Calculated properties

We ran DD-RSH-CAM on interstitial H in RbTiO(PO4) in Pna21 and found that its transition level below conduction band (+1/0) is 1.94 eV, its transition level above valence band (0/-1) is 6.75 eV and its transition level below conduction band (0/-1) is 0.20 eV.

When CuZn2GaTe4 in I-42m is calculated with GW (G₀W₀@r2SCAN), the calculated band gap is 1.89 eV.

We ran r2SCAN+rVV10 with HSE06 band edges on molybdenum-site lead in 2H-MoS2 (growth conditions most conducive to defect formation) and found that its formation energy with Fermi level at valence band top (charge -1) is 5.60 eV and its formation energy with Fermi level at valence band top (charge -2) is 6.55 eV.

We ran HSE06 + SOC on conduction-band electrons in WMo3Se4S4 in P3m1 and found that its highest power factor over relaxation time (with a coefficient of at least 100 microvolt per K, 600 K) is 8.1 ×10¹⁰ W/(m K² s) and its highest power factor over relaxation time (with a coefficient of at least 100 microvolt per K, 900 K) is 13 ×10¹⁰ W/(m K² s).

We ran r2SCAN meta-GGA on Hg3TeO6 in Ia-3 and found that its field gradient Vzz (Hg) is -56.1 ×10²¹ V/m², its field gradient's asymmetry (Hg) is 0.08, its quadrupole coupling size (Hg) is 525 MHz and its highest NQR line (Hg) is 263 MHz.

We ran r2SCAN meta-GGA on the 189Os nuclear gamma resonance (NGR) spectrum of Pb2OsO5(OH) in Cm and found that its quadrupole coupling (Os) is 19.76 mm/s, its field gradient Vzz (Os) is 27.7 ×10²¹ V/m² and its field gradient's asymmetry (Os) is 0.95.

We ran HSE06 + SOC on Sr2Cu2ZnO2Se2 in I4/mmm and found that its undoped conductivity over relaxation time (900 K) is 5.4e-05 ×10¹⁸ per Ω m s.

We ran r2SCAN+rVV10 on Ca3AuSb2 in Pnma and found that its field gradient Vzz (Au) is 27.0 ×10²¹ V/m², its field gradient's asymmetry (Au) is 0.05, its quadrupole coupling size (Au) is 357 MHz and its highest NQR line (Au) is 179 MHz.

We ran r2SCAN meta-GGA on CsAuH4 in C2/c and found that its field gradient Vzz (Au) is 97.9 ×10²¹ V/m² and its field gradient's asymmetry (Au) is 0.01.

We ran r2SCAN meta-GGA on HfZr2NiAu2Al3 in Amm2 and found that its field gradient Vzz (Au) is -17.4 ×10²¹ V/m², its field gradient's asymmetry (Au) is 0.20, its quadrupole coupling size (Au) is 231 MHz and its highest NQR line (Au) is 116 MHz.

We ran r2SCAN + SOC on HfTi2Bi in P4/mmm and found that its orbital moments (spins along c, Ti) is -0.041 μB and its orbital moments (spins along a, Ti) is -0.054 μB.

When YSiS3 in P21/c is calculated with r2SCAN meta-GGA, the electron polaron mass is 4.2 m_e.

We ran r2SCAN meta-GGA on Mg2PtGe in P63/mmc and found that its field gradient Vzz (Pt) is 9.57 ×10²¹ V/m² and its field gradient's asymmetry (Pt) is 0.00.

We ran HSE06 + SOC on electrons in CaBi2O5 in Cmcm and found that its Seebeck coefficient at 900 K (doping 1e+18 per cm³) is -5 μV/K, its Seebeck coefficient at 900 K (doping 1e+19 per cm³) is -5 μV/K, its Seebeck coefficient at 900 K (doping 1e+20 per cm³) is -4 μV/K and its Seebeck coefficient at 900 K (doping 1e+21 per cm³) is -1 μV/K.

When the 197Au nuclear gamma resonance (NGR) spectrum of Cs3RbAu2Sb2 in Pm is calculated with r2SCAN+rVV10, the quadrupole splitting (Au) is -5.48 mm/s, the field gradient Vzz (Au) is -51.5 ×10²¹ V/m² and the field gradient's asymmetry (Au) is 0.15.

We ran r2SCAN meta-GGA on ScWN3 in P21/m and found that its hole polaron mass is 3.6 m_e.

We ran r2SCAN + SOC on VFe3Ni12 in P4/mmm and found that its magnetic anisotropy constant is -0.55 MJ/m³ and its magnetic anisotropy energy is -0.059 meV per magnetic atom.

We ran r2SCAN+rVV10 shifted to the HSE06 gap on Ba2Te3 in P-1 and found that its calculated onset above band gap is 0.36 eV and its direct absorption at 589 nm is 20 per μm.

When UNiSi in Pnma is calculated with r2SCAN meta-GGA, the formation energy is -0.55 eV per atom.

We ran r2SCAN+rVV10 shifted to the HSE06 gap on Rb8Br4Cl3 in C2/m and found that its refractive index at 589 nm (at 19° from a) is 1.30, its refractive index at 589 nm (along b) is 1.34 and its refractive index at 589 nm (at 26° from c) is 1.54.

When CrCoIr2 in Cmcm is calculated with r2SCAN + SOC, the orbital moments (spins along c, Ir) is 0.112 μB and the orbital moments (spins along b, Ir) is 0.115 μB.

We ran r2SCAN+rVV10 on the GeBi2Te4/GaS vdW heterojunction and found that its interface dipole is 0.016 eV.

When p-type carriers in AuTe2Cl in Cmcm is calculated with HSE06 + SOC, the Seebeck coefficient at 600 K (doping 1e+18 per cm³) is 9 μV/K.

When Rb2OsF8 in Imm2 is calculated with r2SCAN meta-GGA, the quadrupole coupling size (Os) is 1533 MHz and the highest NQR line (Os) is 766 MHz.